Calculated properties

Formula & Symmetry & System & Method & Result \\
\hline
Ga$_3$PAs$_2$ & Imm2, #44 & (010) surface plane, t$_{film}$ = 18.0 Å & PET-OMAD-S (machine-learned potential) & surface energy 0.66 J/m2 \\
ZrHf2C2N & C2 & - & MACE-MPA-0 (machine-learned potential) & energy of mixing from ZrHf2N3 and ZrHf2C3 in the Immm structure -65.53 meV/atom \\